3C-SiC (F-43m), B on C's site next to a vacancy of C, 3C polytype, charge 0, spin 1/2, about Cs symmetry
functional: r²SCAN on HSE06 geometries
summed spin population Σρ(B): 0.00 electrons
summed spin population Σρ(C): 0.30 electrons
summed spin population Σρ(Si): 0.69 electrons

BN (F-43m), Mn on B's site, charge -1, spin 5/2, about Td symmetry
functional: r²SCAN on HSE06 geometries
summed spin population Σρ(B): 0.28 electrons
summed spin population Σρ(Mn): 4.08 electrons
summed spin population Σρ(N): 0.64 electrons